First-principles data

According to PBEsol, Mn3Pd2 in P4/mmm (remark: not the ground state; doubtful; without LO-TO splitting) has a top zone-centre optical mode of 247 1/cm. According to GW (G0W0 from HSE06), ordered In0.5Al0.5N in R3m (biaxially strained by +1.6% in the (10-10) plane) has a calculated smallest valence-to-conduction band gap at the same k-point of 2.042 eV. Experiment gives In0.5Al0.5N (alloy, wurtzite, P63mc) an optical gap of 2.56 eV (film, sputtered on sapphire, degenerate n-type 10^20-10^21 cm-3, Burstein-Moss shifted). According to M05-2X, wurtzite ZnS in P63mc has a calculated smallest valence-to-conduction band gap at the same k-point of 5.797 eV. In the lab, it shows a band gap of 3.91 eV (2H, 2 K, gap at Gamma). According to PET-OMat-S (machine-learned potential), lanthanum disulfide in Immm has a heat of formation of -1.85 eV atom⁻¹. Experimentally, LaS2 (phase not stated) has a formation enthalpy of -148.3 kcal/mol (298 K). According to PBEsol, ordered Ba0.25Sr0.75NiSi in I4mm (remark: without LO-TO splitting) has a top zone-centre optical mode of 361 1/cm. According to r²SCAN+D3(BJ), AsAt3 in R-3 has a frequency of the lowest Γ-point optical mode (negative values denote imaginary frequencies) of 32.61 1/cm. According to rVV10, SbPTeSe2 in Cm (fixed SbAsTeSe2 cell) (remark: without LO-TO splitting) has a top zone-centre optical mode of 311 1/cm. According to PBEsol, MoAu in Pmmn (fixed TaAu cell) (remark: doubtful) has an average electron speed at the Fermi level of 3.450 10⁵ m/s.